DFT results

formula; space group; case; functional; workfunction [eV]
BaIr₂B₂; I4/mmm; (101) facet, film thickness 7.4 Å; PBEsol; 4.33